{"compound": "reconstructed C54 TiSi2(001) slab with 0.6 F per nm² adsorbed", "system": "reaction 1/2 F2(g) → F(surface), 1.57 nm^2 surface supercell", "method": "rev-vdW-DF2//r2SCAN+rVV10", "remark": "not checked against measurements; a rebuilt layer, which a real surface needn't reach", "cumulative average reaction energy up to this coverage, starting from zero [eV]": -4.41}
{"compound": "initially clean InP(110) after adsorption of 1.4 N atoms per nm²", "system": "reaction NH3(g) → N(surface) + 3/2 H2(g), 1.47 nm^2 surface supercell", "method": "RPBE//r2SCAN+rVV10", "remark": "r2SCAN+rVV10 missed its lab check on metals; a rebuilt layer, which a real surface needn't reach; this coverage is unstable against its neighbours, or a lower structure was missed", "cumulative average reaction energy up to this coverage, starting from zero [eV]": 1.78}
{"compound": "siloxane-bridged α-quartz SiO2(0001) with 3.5 HBr/nm² adsorbed on the bare surface", "system": "reaction HBr(g) → HBr(surface, split or whole), 1.44 nm^2 surface supercell", "method": "r2SCAN+rVV10", "remark": "not checked against measurements; a rebuilt layer, which a real surface needn't reach", "interval-averaged reaction energy (coverage from 2.8/nm² to the current coverage) [eV]": -0.74}
{"compound": "initially clean GaAs(110) after adsorption of 4.4 Cl atoms per nm²", "system": "reaction 1/2 Cl2(g) → Cl(surface), 1.35 nm^2 surface supercell", "method": "r2SCAN+rVV10", "remark": "this method missed its lab check on metals; a rebuilt layer, which a real surface needn't reach", "interval-averaged reaction energy (coverage from 3.0/nm² to the current coverage) [eV]": -1.72}
{"compound": "Ge(110):H (one H per top Ge atom) after 6.6 nm⁻² of the H is displaced by Br", "system": "reaction H(surface) + HBr(g) → Br(surface) + H2(g), 1.36 nm^2 surface supercell", "method": "HSE06//r2SCAN+rVV10", "remark": "r2SCAN+rVV10 missed its lab check on metals", "cumulative average reaction energy up to this coverage, starting from zero [eV]": -0.45, "interval-averaged reaction energy (coverage from 4.4/nm² to the current coverage) [eV]": -0.16}
{"compound": "bare Ir(100) following sulfur adsorption, 0.9 × 10¹⁴ cm⁻² S added", "system": "reaction 1/2 S2(g) → S(surface), 1.18 nm^2 surface supercell", "method": "r2SCAN+rVV10", "remark": "this method missed its lab check", "cumulative average reaction energy up to this coverage, starting from zero [eV]": -3.82}
{"compound": "F-covered Si(111) at 3.9 F atoms/nm², starting from the clean (2×2) reconstruction with adatoms and rest atoms", "system": "reaction F(g) → F(surface), 1.53 nm^2 surface supercell", "method": "RPBE//r2SCAN+rVV10", "remark": "r2SCAN+rVV10 missed its lab check on metals", "cumulative average reaction energy up to this coverage, starting from zero [eV]": -5.37}
{"compound": "bare Ag(111) following bromine adsorption, 10.4 × 10¹⁴ cm⁻² Br added", "system": "reaction Br(g) → Br(surface), 0.86 nm^2 surface supercell", "method": "rev-vdW-DF2//r2SCAN+rVV10", "remark": "r2SCAN+rVV10 missed its lab check; a rebuilt layer, which a real surface needn't reach", "cumulative average reaction energy up to this coverage, starting from zero [eV]": -2.42}
{"compound": "diamond(111), with one H on each top C atom, after adsorbing 1.1 O per nm²", "system": "reaction O(g) → O(surface), 0.88 nm^2 surface supercell", "method": "r2SCAN+rVV10", "remark": "this method missed its lab check on metals", "cumulative average reaction energy up to this coverage, starting from zero [eV]": -4.49}
{"compound": "hydroxylated MgO(111) with 6.6 of its 13.1 bridging OH groups per nm² replaced by Br", "system": "reaction OH(surface) + HBr(g) → Br(surface) + H2O(g), 0.92 nm^2 surface supercell", "method": "r2SCAN+rVV10", "remark": "not checked against measurements; a rebuilt layer, which a real surface needn't reach", "cumulative average reaction energy up to this coverage, starting from zero [eV]": 0.31, "interval-averaged reaction energy (coverage from 3.3/nm² to the current coverage) [eV]": 0.73}
{"compound": "initially bare bixbyite Y2O3(111) after replacing 6.2 O per nm² with S", "system": "reaction O(surface) + H2S(g) → S(surface) + H2O(g), 1.94 nm^2 surface supercell", "method": "RPA@PBEsol//r2SCAN+rVV10", "remark": "not checked against measurements; a rebuilt layer, which a real surface needn't reach", "cumulative average reaction energy up to this coverage, starting from zero [eV]": 0.14}
{"compound": "Br-substituted a-Al2O3 (initially bare, 0.9 O nm⁻² replaced, 2 Br for each)", "system": "reaction O(surface) + 2 HBr(g) → 2 Br(surface) + H2O(g), 1.11 nm^2 surface supercell", "method": "r2SCAN+rVV10", "remark": "not checked against measurements; a rebuilt layer, which a real surface needn't reach; one patch of a glass that a learned potential made", "cumulative average reaction energy up to this coverage, starting from zero [eV]": -2.15}
{"compound": "TiO2-terminated tetragonal SrTiO3(001), initially clean, with 5.0 HF nm⁻² adsorbed", "system": "reaction HF(g) → HF(surface, split or whole), 1.21 nm^2 surface supercell", "method": "RPBE//r2SCAN+rVV10", "remark": "not checked against measurements; a rebuilt layer, which a real surface needn't reach", "cumulative average reaction energy up to this coverage, starting from zero [eV]": -1.44, "interval-averaged reaction energy (coverage from 2.5/nm² to the current coverage) [eV]": -1.36}
{"compound": "hydroxylated rutile SnO2(110) bearing 4.7 terminal and 4.7 bridging OH nm⁻², in which Br has replaced 4.7 OH nm⁻²", "system": "reaction OH(surface) + 1/2 Br2(g) → Br(surface) + 1/2 O2(g) + 1/2 H2(g), 1.29 nm^2 surface supercell", "method": "rev-vdW-DF2//r2SCAN+rVV10", "remark": "not checked against measurements; sensitive to the slab's thickness", "cumulative average reaction energy up to this coverage, starting from zero [eV]": 1.71}
{"compound": "initially bare (001) surface of monoclinic WO3 with sulfur replacing 5.5 oxygen atoms per square nanometer", "system": "reaction O(surface) + H2S(g) → S(surface) + H2O(g), 1.08 nm^2 surface supercell", "method": "rev-vdW-DF2//r2SCAN+rVV10", "remark": "not checked against measurements", "cumulative average reaction energy up to this coverage, starting from zero [eV]": 0.24, "interval-averaged reaction energy (coverage from 3.7/nm² to the current coverage) [eV]": 0.53}
{"compound": "initially clean hexagonal La2O3(0001) slab in which 0.8 O nm⁻² have each been replaced by 2 Br", "system": "reaction O(surface) + Br2(g) → 2 Br(surface) + 1/2 O2(g), 1.20 nm^2 surface supercell", "method": "r2SCAN+rVV10", "remark": "not checked against measurements", "cumulative average reaction energy up to this coverage, starting from zero [eV]": -1.42}